Task: estimate the LDA result for the (11-20) facet of lithium gallium germanide (LiGaGe) (P6_3mc, no. 186) (4.2 Å film) (remark: doubtful: it includes the strain energy of another functional's geometry).
Answer: surface energy 0.89 J/m2

Q: What does PBEsol give for the (100) facet of Ta-W compound TaW (Cmmm, no. 65) (6.4 Å film)?
A: The surface energy is 3.89 J/m2.

Task: estimate the LDA result for the (110) surface of Ti2HgSn (Pmmm) (9.7 Å film) (remark: doubtful: it includes the strain energy of another functional's geometry).
Answer: surface energy 1.34 J/m2

Q: What does PBE give for the (110) facet of rock-salt zirconium(IV) carbide (8.3 Å film)?
A: The surface energy is 3.23 J/m2.
As measured, ZrC (Fm-3m) has a mean surface energy of 0.9 J/m².

Task: estimate the vdW-DF result for the (10-10) facet of hexagonal close-packed technetium (7.1 Å film).
Answer: surface energy 2.53 J/m2

Task: estimate the SevenNet-0 (machine-learned potential) result for the (001) surface of MnP-type PdGe (Pnma) (6.2 Å film) (remark: doubtful).
Answer: surface energy 0.71 J/m2

Q: What does PBE give for the (001) facet of burnt lime (4.8 Å film)?
A: The surface energy is 0.62 J/m2.
As measured, CaO (Fm-3m) has a mean surface energy of 1.31 J/m² (heat of solution).

Q: What does PBE give for the (101) surface of LaRu2P2 (I4/mmm) (7.6 Å film) (remark: doubtful: the cells may differ in a second way, such as a distortion that only some of them made, so their differences needn't come from the stated change)?
A: The surface energy is 1.51 J/m2.

Task: estimate the PET-OMat-S (machine-learned potential) result for the (0001) facet of hexagonal gadolinium trichloride (6.1 Å film).
Answer: surface energy 0.36 J/m2

Q: What does PET-OMat-S (machine-learned potential) give for the (110) surface of TiWRu2 (P4/mmm) (6.3 Å film)?
A: The surface energy is 2.43 J/m2.

Q: What does PBEsol give for the (111) facet of fluorite-type platinum dialuminide (Fm-3m, no. 225) (3.4 Å film)?
A: The surface energy is 1.26 J/m2.

Task: estimate the PBEsol result for the (100) facet of hafnium titanate (Pmn2_1, no. 31) (5.8 Å film).
Answer: surface energy 0.42 J/m2

Task: estimate the PBEsol result for the (11-20) facet of potassium chromium disulfide (R-3m, no. 166) (7.2 Å film).
Answer: surface energy 0.64 J/m2

Task: estimate the LAK result for the (11-20) facet of Al2NP (P3m1, no. 156) (5.2 Å film) (remark: doubtful: it includes the strain energy of another functional's geometry).
Answer: surface energy 0.76 J/m2

Q: What does PBE give for the (0001) facet of alpha-gallium sesquioxide (R-3c, no. 167) (4.5 Å film) (remark: doubtful: it includes the strain energy of another functional's geometry)?
A: The surface energy is 1.57 J/m2.

Q: What does PET-MAD-S 1.6 (machine-learned potential) give for the (11-20) surface of hcp Re (P63/mmc) (9.6 Å film)?
A: The surface energy is 3.53 J/m2.

Task: estimate the r2SCAN+D3(BJ)-ATM result for the (11-20) surface of In2Ga2AlAs5 (R3m) (4.1 Å film) (remark: doubtful: it includes the strain energy of another functional's geometry).
Answer: surface energy 0.61 J/m2

Task: estimate the PET-MAD-S 1.6 (machine-learned potential) result for the (0001) surface of trigonal Te (P3221) (21.9 Å film).
Answer: surface energy 0.50 J/m2

Q: What does PET-MAD-S 1.6 (machine-learned potential) give for the (010) facet of FeAsCl (Pmn2_1, no. 31) (11.4 Å film)?
A: The surface energy is 1.78 J/m2.

Q: What does r²SCAN give for the (11-20) surface of ScCu2N2Cl (P-6m2) (6.3 Å film)?
A: The surface energy is 0.59 J/m2.

Q: What does PET-OMat-S (machine-learned potential) give for the (110) facet of yttrium scandium nitride (YScN2) (P4/mmm, no. 123) (7.1 Å film)?
A: The surface energy is 0.97 J/m2.

Task: estimate the PBE result for the (11-20) facet of wurtzite cadmium monosulfide (4.2 Å film).
Answer: surface energy 0.27 J/m2

Q: What does PET-OMAD-S (machine-learned potential) give for the (010) surface of Si2GeC (Cm) (3.4 Å film)?
A: The surface energy is 0.78 J/m2.

Task: estimate the PET-OMat-S (machine-learned potential) result for the (110) facet of B2 MoW (Pm-3m, no. 221) (8.9 Å film).
Answer: surface energy 3.00 J/m2